Computed values

Compound	Symmetry	Method	Compression modulus [GPa]
Pd13Ge2	P-1	DFT-r2SCAN	167